First-principles data

compound; symmetry; case; method; remark; result
orthorhombic HfTiN2; Pmmn; -; DFT (PBEsol); -; average DOS within approximately ±0.2 eV of the Fermi level 0.374 states/eV per atom
half-Heusler NbCoSb; F-43m; (001)-plane biaxial strain: +0.8%; r2SCAN meta-GGA; doubtful: the average over energy may be far from the value at the Fermi level itself, and can even change the other way; average DOS within approximately ±0.2 eV of the Fermi level 1.450 states/eV per atom
NbTaCSi; R3m; at 5 GPa; DFT (PBEsol); -; "average DOS within approximately ±0.2 eV of the Fermi level 0.661 states/eV per atom; average v_F 5.138 10⁵ m/s"
TaS2; -; two-dimensional structure; DFT (PBEsol); -; average DOS within approximately ±0.2 eV of the Fermi level 0.735 states/eV per atom
orthorhombic ZrAg5Sn2; Pmm2; (100)-plane biaxial strain: +1%; DFT-LDA; -; "average DOS within approximately ±0.2 eV of the Fermi level 0.429 states/eV per atom; E_strained − E_unstrained 2.079 meV per atom; direction-averaged in-plane stress σ_ip (positive for tension) 1.708 GPa"
orthorhombic Hf2Ti7; Amm2; uniaxially strained by +3% along [100], zero transverse strain; DFT (PBE); -; "average DOS within approximately ±0.2 eV of the Fermi level 1.002 states/eV per atom; E_strained − E_unstrained 11.64 meV per atom; tension-positive uniaxial stress 6.239 GPa"
rutile NbO2; P42/mnm; -; DFT (PBE); -; average DOS within approximately ±0.2 eV of the Fermi level 0.498 states/eV per atom
trigonal HfZrTiN3; P3m1; -; DFT (PBE); -; average DOS within approximately ±0.2 eV of the Fermi level 0.354 states/eV per atom
MoSiC2; P63mc; -; DFT (PBE); -; average DOS within approximately ±0.2 eV of the Fermi level 0.435 states/eV per atom
tetragonal Sr2ZrOsO6; P4/mmm; -; rSCAN; -; "average DOS within approximately ±0.2 eV of the Fermi level 0.156 states/eV per atom; spin polarisation in the vicinity of the Fermi level -73.83 %; largest local spin magnetic moment μ_spin 1.478 μ_B"
rhombohedral AuPO2; R-3m; -; DFT (PBEsol); doubtful; average DOS within approximately ±0.2 eV of the Fermi level 0.102 states/eV per atom
orthorhombic WRuIrCo; Pmmm; -; DFT-LDA; -; "average DOS within approximately ±0.2 eV of the Fermi level 0.509 states/eV per atom; average v_F 4.899 10⁵ m/s"